Computed values

| Compound | Space group | System | experimental value | Method | Remark | Result |
|---|---|---|---|---|---|---|
| Pt5NiSi3(010) slab | #38 | 5.6 Å slab | - | DFT (PBEsol) | - | mean distance to the nearest neighbour 2.346 Å; distance between the film's outermost nuclei 4.107 Å; shortest distance between two atoms 2.316 Å |
| Hg3SeTe2 | #119 | S_Se defect, 1 out of 5 | - | PBE+D3(BJ) | doubtful: it includes the strain energy of another functional's geometry | substitution energy -0.06 eV |
| ZnHfO3 | R3c | - | - | DFT (PBE) | - | volume 11.8 Å³/atom |
| W2Mo2Ge3Si5 | #38 | - | - | r2SCAN meta-GGA | - | density of states within about 0.4 eV of the Fermi level 0.127 states/eV per atom |
| CdMgCl4 | C2/m | - | - | PBE0 | - | calculated smallest direct gap 6.254 eV |
| InBi(001) slab | #129 | 4.9 Å slab | - | DFT (PBEsol) | - | mean distance to the nearest neighbour 3.059 Å; distance between the film's outermost nuclei 3.699 Å; shortest distance between two atoms 3.059 Å |
| C | #166 | - | C (phase not stated): density 2.25 g/cm³ | rev-vdW-DF2 | - | lattice constant a 2.465 Å; lattice constant c 20.43 Å; density 2.227 g/cm³; mean distance to the nearest neighbour 1.423 Å; mean spacing of the layers 3.405 Å |
| LaCu2Ge2 | #139 | - | - | DFT (PBE) | - | density of states within about 0.2 eV of the Fermi level 0.287 states/eV per atom |